First-principles data

Zr₂V₃Ru(112̄2) in P6₃/mmc, no. 194
functional: r2SCAN
surface energy: 2.38 J/m2

Sc₂ZrCo(001) in Cmcm, no. 63, spin-unpolarized
functional: r2SCAN
surface energy: 1.41 J/m2

ZnBeSi₂N₄(102) in I4̄, no. 82
functional: r2SCAN
surface energy: 2.51 J/m2

Fe₂CoAl₈(401̄) in C2/m, no. 12
functional: r2SCAN
surface energy: 1.44 J/m2

Fe8Co2Ga in C2/m, (110) surface
functional: r2SCAN
surface energy: 2.49 J/m2

Mg₂TeO₅(201̄) in C2/c, no. 15
functional: r2SCAN+rVV10
surface energy: 1.58 J/m2

Au₂TiAl(110) in Fm3̄m, no. 225
functional: PBEsol
surface energy: 1.45 J/m2

LiB₆C(010) in Amm2, no. 38
functional: r2SCAN+rVV10
surface energy: 2.53 J/m2